orthorhombic KRe3O2N4 in Amm2 by hybrid DFT (HSE06) => calculated bandgap energy 1.14 eV
tetragonal U2VN4 in I4/mmm, spin polarization neglected by DFT (r2SCAN) => mass per unit volume 11.44 g/cm^3, E_coh 6.39 eV per atom, electronic density of states at the Fermi level N(E_F) 0.971 per eV per atom
orthorhombic LuCuBeS3 in Cmc21 by DFT (r2SCAN) => mass per unit volume 5.11 g/cm^3, energy relative to competing phases 94 meV/atom, E_coh 4.83 eV per atom
tetragonal LuBi2O4Br in P4/mmm by r2SCAN+rVV10 => net magnetic moment μ 0.00 Bohr magnetons per atom
triclinic CsPbO(CO3) in P1 by DFT (r2SCAN) => energy relative to competing phases 52 meV/atom
orthorhombic FeSbO4 in Pnc2 by r2SCAN+rVV10 => formation energy per atom -1.67 eV per atom
orthorhombic LiB3C in Pnma by DFT (r2SCAN) => net magnetic moment μ 0.00 Bohr magnetons per atom
orthorhombic Mn2CoH7 in Imm2, double counting: fixed, kelvin: 600 by PBEsol+DMFT at 600 K with a fixed double counting => magnetic-ion contribution to the states at the poorer edge of the DMFT gap (0 if there is no gap or a wide band sets it) 38 %